Calculated properties

| Crystal | Space group | Case | Theory | Result |
|---|---|---|---|---|
| hexagonal La2O3 | - | Ge substituting for La next to F substituting for O | PBE0 | Eb ((F_O-Ge_La)²⁺ formed from F_O⁺ + Ge_La⁺, energy cost of separating the pair) 0.26 eV; Eb ((F_O-Ge_La)⁰ formed from F_O⁺ + Ge_La⁻, energy cost of separating the pair) 0.40 eV; Eb ((F_O-Ge_La)⁴⁻ formed from F_O⁻ + Ge_La³⁻, energy cost of separating the pair) 1.74 eV |
| MgO10P2Ti2 | No. 14 | (10-1) slab, top layer O, then O, O, a half layer of P, O, O and Ti | r2SCAN | perpendicular relaxation of the outermost oxygen atoms away from the slab's central plane 0.29 Å |
| Bi2CaMg2 | No. 164 | Li substituting for Mg | HSE06 | acceptor level (−/0) above Ev 0.01 eV; acceptor level (−/0) below Ec 1.10 eV |
| Zr(C2O4)(OH)2 | No. 15 | (110) slab, top layer O, then CH, from the bulk band edges | r2SCAN | ionisation energy 6.25 eV |